First-principles data

aluminum (space group Fm-3m, #225), free-standing wire, 1.27 nm across and running along [111],, resolved by projection on spheres around the atoms, axial current, 300 K, 55 atoms in the 1D unit cell by r²SCAN -> proportion of the total ballistic conductance G_bal on atoms with reduced coordination 65.0 %
NiSi2 (space group Fm-3m), free-standing 1.14 nm thick (110) film, 6 atomic layers, 300 K, current along [1-10], by projection on atomic spheres by r²SCAN -> fraction of the ballistic conductance carried by layer 1 from the top (Ni/Si) 22.2 %, fraction of the ballistic conductance carried by layer 2 from the top (Ni/Si) 16.1 %, fraction of the ballistic conductance carried by layer 3 from the top (Ni/Si) 11.7 %